When the Sr-Ir-Ga compound Sr2Ir5Ga4 (space group Fmmm, no. 69) is calculated with DFT (r2SCAN), the volume per atom is 19.0 Å^3/atom.

We ran r2SCAN+rVV10 on rubidium thallium rhodium chloride (Rb2TlRhCl6) (space group Fm-3m, no. 225) and found that its volume per atom is 28.6 Å^3/atom.

We ran DFT (r2SCAN) on RbCdAsO4 (space group P21/m) and found that its volume per atom is 16.9 Å^3/atom.

When CoSeCl (space group P3m1, no. 156) is calculated with r2SCAN+rVV10, the volume per atom is 18.9 Å^3/atom.

When ErSCl (space group Pmmn, no. 59) is calculated with r2SCAN+rVV10, the volume per atom is 25.7 Å^3/atom.

We ran DFT (r2SCAN) on Cs2CuU3O12 (space group R-3m) and found that its volume per atom is 17.4 Å^3/atom.

We ran DFT (r2SCAN) on La3Co2In7 (space group Cmmm) and found that its volume per atom is 25.2 Å^3/atom.

When Sr2Pd6Ge3 (space group P-62m) is calculated with DFT (r2SCAN), the volume per atom is 19.4 Å^3/atom.

When zirconium iron silicide (Zr2FeSi2) (space group C2/m, no. 12) is calculated with DFT (r2SCAN), the volume per atom is 16.3 Å^3/atom.

When the Sc-Zr-Al compound ScZr2Al6 (space group P6/mmm, no. 191) is calculated with DFT (r2SCAN), the volume per atom is 18.0 Å^3/atom.

When C13H19ClO3 (space group P-1) is calculated with r2SCAN+rVV10, the volume per atom is 8.1 Å^3/atom.

When EuHgSn (space group P63mc) is calculated with DFT (r2SCAN), the volume per atom is 27.6 Å^3/atom.

We ran DFT (r2SCAN) on the W-Cu-Al compound W2CuAl5 (space group P4/mmm, no. 123) and found that its volume per atom is 14.5 Å^3/atom.

We ran DFT (r2SCAN) on the Au-Al compound AuAl7 (space group Fm-3m, no. 225) and found that its volume per atom is 15.9 Å^3/atom.

We ran DFT (r2SCAN) on the Mg-Mn-Ga compound MgMn2Ga2 (space group P4/mbm, no. 127) and found that its volume per atom is 15.8 Å^3/atom.

We ran r2SCAN+rVV10 on Na3La2ScTe6 (space group C2/m) and found that its volume per atom is 32.3 Å^3/atom.

When potassium cadmium tin chloride (K2CdSnCl6) (space group R3, no. 146) is calculated with r2SCAN+rVV10, the volume per atom is 28.9 Å^3/atom.

We ran DFT (r2SCAN) on lithium copper zirconium selenide (LiCu3ZrSe4) (space group P-43m, no. 215) and found that its volume per atom is 21.8 Å^3/atom.

When ZrTi5Ir6 (space group Immm) is calculated with DFT (r2SCAN), the volume per atom is 15.3 Å^3/atom.

When LiZnBr3 (space group P21/m) is calculated with r2SCAN+rVV10, the volume per atom is 26.7 Å^3/atom.

When Sr2Ga3Si2 (space group C2/m) is calculated with DFT (r2SCAN), the volume per atom is 23.4 Å^3/atom.

When the Fe-Ni-Pd compound Fe3NiPd12 (space group P4/mmm, no. 123) is calculated with DFT (r2SCAN), the volume per atom is 14.3 Å^3/atom.

When Na2DyYS4 (space group P2/m) is calculated with DFT (r2SCAN), the volume per atom is 22.6 Å^3/atom.

We ran DFT (r2SCAN) on BaSrPt2Ga4 (space group Amm2) and found that its volume per atom is 22.8 Å^3/atom.

We ran r2SCAN+rVV10 on inverse perovskite Nd3PbN and found that its volume per atom is 25.0 Å^3/atom.

We ran DFT (r2SCAN) on the U-Ru-Ga compound URuGa5 (space group P4/mmm, no. 123) and found that its volume per atom is 18.1 Å^3/atom.

When zirconium iron nickel germanide (Zr3Fe3NiGe2) (space group P-62m, no. 189) is calculated with DFT (r2SCAN), the volume per atom is 16.0 Å^3/atom.

We ran r2SCAN+rVV10 on lithium strontium indium arsenide (LiSrInAs2) (space group C2/m, no. 12) and found that its volume per atom is 25.9 Å^3/atom.

When the Cu-Zn-Al compound Cu3ZnAl2 (space group P4/mmm, no. 123) is calculated with DFT (r2SCAN), the volume per atom is 12.7 Å^3/atom.

When TeBr4 (space group C2/c, no. 15) is calculated with r2SCAN+rVV10, the volume per atom is 33.4 Å^3/atom.

We ran r2SCAN+rVV10 on strontium magnesium bromide (Sr3MgBr8) (space group C222, no. 21) and found that its volume per atom is 37.1 Å^3/atom.

We ran DFT (r2SCAN) on titanium iridium germanide (TiIrGe) (space group P-6m2, no. 187) and found that its volume per atom is 15.0 Å^3/atom.